{"compound": "HfZrO4 (hafnium zirconium oxide)", "space_group": "Pc, monoclinic", "system": "H–Ta complex (H_i–Ta_Hf), polar orthorhombic phase, alternating Hf and Zr (001) layers, charge state -1, C1 symmetry", "method": "PBEsol at r2SCAN's lattice", "H–Ta bond length at the defect [Å]": 1.832}